optB88-vdW//rev-vdW-DF2 run on the reaction (CH3)3CNH2* → CH3C(CH2)(CH3)NH2* + H* on Ru(0001) precovered with 1.3 dmpd per nm², 1.59 nm² cell, dmpd: 2,4-dimethylpentadienyl (remark: the same calculation in rev-vdW-DF2 missed its lab check on clean surfaces' barriers; the clean surface's cell may differ in width) finished: coverage-induced shift of the transition-state energy from its clean-surface value, both relative to the gas phase = 0.26 eV